Q: What does r²SCAN with HSE06 band edges give for a cadmium-on-copper antisite (Cd$_{\mathrm{Cu}}$) in CuCdGaS$_3$ (space group Cm) (at the allowed chemical potentials that minimize its formation energy)?
A: The defect formation energy ΔH$_D$,q (q = +1, E$_F$ = E$_V$) is -0.55 eV and the defect formation energy ΔH$_D$,q (q = 0, E$_F$ = E$_V$) is 0.84 eV.

Q: What does HSE06 give for the (100) surface of CoSbS (space group P213) (ending in SbS over Co, from the bulk band edges)?
A: The E$_{vac}$ − E$_{CBM}$ is 4.1 eV.

Task: estimate the r²SCAN+rVV10 result for the (100) surface of BiIn2Te4 (space group P4/nnc) (ending in Te over Te and BiIn2).
Answer: mean tensile surface stress (τ$_{11}$ + τ$_{22}$)/2 0.1 N/m

Task: estimate the r²SCAN result for a neutral missing vanadium atom (Va$_{\mathrm{V}}$) in orthorhombic VIr (vanadium-rich environment).
Answer: formation energy without structural relaxation 3.23 eV and total moment difference (final − initial) 2.1 μB

Q: What does r²SCAN give for Sr as a dilute alloying solute in CsCl-type HfRh (remark: it replaces Hf; with a chemical potential of -0.45 eV for the replaced atom)?
A: The ΔH$_{sol}$ (elemental solute reference) is 1.07 eV.

Q: What does DD-RSH-CAM give for a missing sulfur atom (V$_{\mathrm{S}}$) in HgCd$_2$S$_3$ (space group Cc) (4a position with (x, y, z) = (0.37, 0.42, 0.12)) (remark: further charges may be stable)?
A: The E(2+/0) - E$_{VBM}$ is 1.36 eV and the E$_{CBM}$ - E(2+/0) is 0.57 eV.

Q: What does r²SCAN+rVV10 give for NiS$_2$ (nickel disulfide) (space group R$\bar{3}$m)?
A: The shortest Ni–S distance is 2.24 Å.

Task: estimate the HSE06 result for oxygen-site fluorine (F$_{\mathrm{O}}$) in CaSe$_2$O$_5$ (calcium diselenite) (space group Pbca) (8c site (0.1, 0.52, 0.18)) (remark: further charges may be stable).
Answer: E(+/0) - E$_{VBM}$ 2.31 eV, E$_{CBM}$ - E(+/0) 2.59 eV, E(0/-) - E$_{VBM}$ 3.00 eV and E$_{CBM}$ - E(0/-) 1.90 eV